Computed values

r²SCAN run on ZrSi₂ (Cmcm, no. 63) finished: K_0 = 133 GPa
r²SCAN run on RuSi (Pm3̄m, no. 221) finished: K_0 = 279 GPa
r²SCAN run on NiSi₂ (Fm3̄m, no. 225) finished: K_0 = 161 GPa